compound, space group, case, functional, remark, result, measured
Lu2S2Te, Immm, fixed Y2S2Te cell, hybrid DFT (HSE06), -, computed band gap 2.71 eV, -
cubic perovskite lanthanum ferrite, -, -, HISS, -, magnetic moment 1.00 μB/atom, "LaFeO3 (orthorhombic perovskite, Pnma): saturation moment per atom 0.0088 μB (single crystal, in a saturating field, weak ferromagnetic moment of canted antiferromagnet, bulk)"
Sr2CoGe, R3m, "uniaxially strained by +2% along [0001], zero transverse strain", SG4, -, "density of states within about 0.2 eV of the Fermi level 1.027 states/eV per atom; energy relative to the unstrained cell 1.197 meV/atom; uniaxial stress, positive in tension 0.717 GPa", -
YScO3 (yttrium scandate), Pmn2_1, -, DFT-PBEsol, -, hole mass (harmonic mean over directions) 2.557 m_e, -
HfZrIn6, P4/mmm, -, DFT-PBEsol, -, density of states within about 0.4 eV of the Fermi level 0.315 states/eV per atom; energy relative to the P4/nmm order 0.085 meV/atom, -
C5H5FIN, P2_1/m, under 1.5 GPa pressure, rVV10, -, volume 11.9 Å³/atom, -
SrCa2Cu9, R-3m, -, EV93, -, density of states within about 0.4 eV of the Fermi level 0.451 states/eV per atom, -
HoCsSe2, R-3m, -, WC, -, largest spin moment on one atom 3.734 μB, -
Mg2Pt3Si, R-3m, -, DFT (r2SCAN), -, density of states within about 0.2 eV of the Fermi level 0.231 states/eV per atom, -
Sr2Ca2Sb2Se, I4/mmm, -, DFT (r2SCAN), -, formation energy -1.45 eV/atom, -
HfZr5O6, P-62m, -, DFT (r2SCAN), -, elastic constant C44 138.9 GPa; Poisson's ratio (Hill average) 0.245; longitudinal speed of sound in a polycrystal 6.975 km/s; transverse speed of sound in a polycrystal 4.051 km/s; elastic Debye temperature 571.8 K, -
Fe2Co4Si3Ge, Pmm2, +2% uniaxial strain along [001], TM, -, density of states within about 0.2 eV of the Fermi level 0.673 states/eV per atom; spin polarisation near the Fermi level -15.26 %; largest spin moment on one atom 2.089 μB, -
La2Mo4O15, P21/c, +1% biaxial strain in the (001) plane, DFT-PBEsol, without LO-TO splitting, highest zone-center phonon 984 cm-1, -
Mg2V2O7, P-1, -, hybrid DFT (HSE06), doubtful, electron effective mass 4.08 m_e, -
CdSn2HgSe4, P2/m, -, DFT-PBEsol, -, formation energy -0.36 eV/atom, -
In4SnS4, Pa-3, -, DFT (LDA), -, volume 25.4 Å³/atom, -